Crystal	Space group	System	Functional	Remark	Result
iron cobaltite (Co₂FeO₄)	Imma	-	r²SCAN	-	K0 202 GPa
Cu2 Fe1 I4	I4̄2m	-	HSE	-	calculated E_gap 2.60 eV
B20 RuGe	P2₁3	-	GGA-PBEsol	-	E_f -0.32 eV atom⁻¹
Hf3 Li5 Se8	R3̄m	-	r2SCAN+rVV10	-	E_f -1.50 eV atom⁻¹
BiNb2O6F	Imma	-	HSE	-	calculated E_gap 3.55 eV
(0 1 1) Ga8 Ni3 Y3 surface	Immm	non-spin-polarized	r²SCAN	-	surface energy γ 1.37 J/m²
Cr1 Nd1 O6 Te1	P3̄1c	-	r2SCAN+U	4f moments left out	largest atom-resolved magnetic moment 2.43 μB; magnetic polarization J 0.00 T; magnetic energy difference ΔE = E_other − EFM (lowest-energy other order) -5 meV per magnetic atom
pseudobrookite cobalt dititanate	-	-	r²SCAN	-	K0 190 GPa; shear modulus of elasticity 67.8 GPa; E-modulus 182 GPa
Na2 S4 Si1 Sr1	I4̄2m	-	r²SCAN	-	total magnetic moment per atom 0.00 Bohr magnetons per atom
Cs1 Cu3 O2	P3̄m1	-	r²SCAN	-	density ρ 4.68 g/cm3; energy above the convex hull of competing phases -13 meV atom⁻¹; cohesion energy 3.83 eV atom⁻¹
Mg5SeS4	I4/mmm	-	r²SCAN	-	density ρ 3.00 g/cm3; energy above the convex hull of competing phases 13 meV atom⁻¹; cohesion energy 3.91 eV atom⁻¹
(1 1 2) Ir2 Ta1 Zn1 surface	I4/mmm	-	r²SCAN	-	workfunction 4.74 eV
(1 1 4) Mg3 Mn1 Te4 surface	P4̄m2	-	r²SCAN	-	ionization potential (IP) 5.81 eV
(2 1 3) Ca5 O1 Sb3 surface	I4/mcm	-	r²SCAN	-	surface energy γ 0.70 J/m²
Sc6Ni2Ru	I4/mcm	-	r²SCAN	-	calculated E_gap 0.00 eV
La3V2N6	I4/mmm	-	PBEsol+DMFT at 600 K, paramagnetic	-	DMFT mass renormalization 1.14; Sommerfeld constant per formula unit calculated within DMFT 6.5 mJ/(mol K²); instantaneous on-site magnetic moment m_inst (DMFT) 1.59 μB; long-lived local magnetic moment (DMFT) 0.09 μB; calculated paramagnetic-phase band gap from dynamical mean-field theory 0.0 eV